First-principles data

crystal & system & functional & remark & result \\
\hline
gaseous WCp(CO)2⁻ & triplet, anion of: dicarbonyl(cyclopentadienyl)tungsten & ωB97M-V//ωB97X-D3(BJ) & a ground state's spin is unsure & singlet–triplet electronic energy gap (E$_S$ − E$_T$) 0.01 eV \\
a-SiCN:H (21 at.% H, Si$_{46}$N$_{32}$C$_{26}$H$_{28}$) & reaction Si-H + NH3 → Si-NH2 + H2 of one molecule with one Si-H bond, at one 1.48 Å bond picked as typical, with the attacked Si bonded to 1 H, 1 N and 2 C, and the leaving H to 1 Si & r2SCAN+rVV10 & this method missed its lab check on reaction energies; the glass is a bond-switching model; this glass's gap and easiest reactions may be those of defects & reaction free energy ΔG (T = 25 °C, p = 1 bar for each gas, byproduct desorbed into the gas) 0.01 eV; reaction free energy ΔG (T = 400 °C, p = 1 bar for each gas, byproduct desorbed into the gas) 0.13 eV; reaction free energy ΔG (T = 900 °C, p = 1 bar for each gas, byproduct desorbed into the gas) 0.24 eV \\
clean (0001) facet of Ru & (cyclopentadienyl)tris(dimethylamido)hafnium adsorbed on a full inhibitor layer of diethyl sulfide (bound by Et2S → C2H5S* + C2H5*; 2.5 per nm²), less one molecule per cell,, 1.57 nm² cell, gas at 10 Pa & transition-state theory on rev-vdW-DF2//r2SCAN+rVV10 & not checked against measurements; with estimated vibrations & log10 of the equilibrium fractional coverage by the intact molecule at 250 °C, ignoring reactions -4.5 \\
clean Si(001)-2x1 with its in-plane lattice constant changed by −3.0% & reaction 2 Bi (top layer) → Bi2(g) + a dimer vacancy (desorption of a group V dimer) at the two atoms of one dimer (bare Bi and bare Bi), 2.22 nm² cell & r2SCAN+rVV10 & - & zero-point energy correction to the reaction energy to the separated products -0.08 eV \\